Calculated properties

Q: What does DFT-PBEsol give for cubic LiRb7O4 [P-43m, No. 215] (remark: doubtful: the cell and its end members may not have kept one structure)?
A: The ΔE_mix vs. Fm-3m Li2O and Fm-3m Rb2O is 142.3 meV per atom.